Computed values

- SrTa3O8 (Cmmm): r2SCAN least plasma energy over polarisations 0.99 eV, ratio of the second-greatest to the greatest of the three principal plasma energies 0.27, share of sunlight that a flat surface absorbs 65 %, transmittance of daylight through a film 10 nm thick 98 %, plasmonic quality −ε1/ε2 at 633 nm 0.00, reflectance at 633 nm 23 %
- ScGaO3 (R-3): r2SCANh formation energy -2.9 eV per atom
- TaBeB (I4_1md): r2SCAN spin polarisation of the current, negative for the minority spin 0.00 %, lowest plasma frequency of any direction 2.08 eV, highest plasma frequency of any direction 2.23 eV, resistivity times mean free path 70.4 10⁻¹⁶ Ω m², resistivity times mean free path, along the best axis 69.4 10⁻¹⁶ Ω m², resistivity times mean free path, along the worst axis 72.3 10⁻¹⁶ Ω m²
- MgAl2P2S (P6_3mc): HSE06 calculated least direct gap 3.45 eV, density 2.25 g/cm³, energy above competing phases 46 meV/atom
- TiTa2Re2 (I4/mmm): PBEsol density 16.47 g/cm³, energy above competing phases -8 meV/atom, states at Fermi level 0.47 per eV per atom
- ordered Na1.5Li0.5Mg2AlP3O12 (Cc): r2SCAN formation energy -2.7 eV per atom
- ordered MgSe0.5S0.5 (R-3m): r2SCAN+rVV10 density 3.51 g/cm³, energy above competing phases 13 meV/atom, cohesive energy 3.93 eV/atom
- Ga3SiCN3 (Pm): HSE06 calculated band gap 3.9 eV
- CaBiF6 (R-3): r2SCAN volume 18 Å³ per atom
- La2BeGeO6 (C2), temperature: 300: HSE06 lattice thermal conductivity in its best direction at 300 K by the Boltzmann equation in HSE06 15.90 W/(m K), mean lattice thermal conductivity with one isotope of each element at 300 K by the Boltzmann equation in HSE06 12.09 W/(m K), share of the heat-carrying phonons' scattering that is by four-phonon collisions at 300 K by the Boltzmann equation in HSE06 4.0 %, free path beyond which half of the heat is carried at 300 K by the Boltzmann equation in HSE06 23.1 nm, lattice thermal conductivity along a at 300 K by the Boltzmann equation in HSE06 4.65 W/(m K), lattice thermal conductivity along b at 300 K by the Boltzmann equation in HSE06 15.46 W/(m K)
- thallium indium diselenide (R3m), temperature: 300: r2SCAN+rVV10 lattice thermal conductivity in its best direction at 300 K by the Boltzmann equation in r2SCAN 1.24 W/(m K), mean lattice thermal conductivity with one isotope of each element at 300 K by the Boltzmann equation in r2SCAN 1.13 W/(m K), share of the heat-carrying phonons' scattering that is by four-phonon collisions at 300 K by the Boltzmann equation in r2SCAN 13.9 %, free path beyond which half of the heat is carried at 300 K by the Boltzmann equation in r2SCAN 6.2 nm, lattice thermal conductivity along a at 300 K by the Boltzmann equation in r2SCAN 1.24 W/(m K), lattice thermal conductivity along b at 300 K by the Boltzmann equation in r2SCAN 1.24 W/(m K)
- Li2Ti3N4 (R-3m): r2SCAN, from the optical spectrum plasma energy of the free electrons 3.42 eV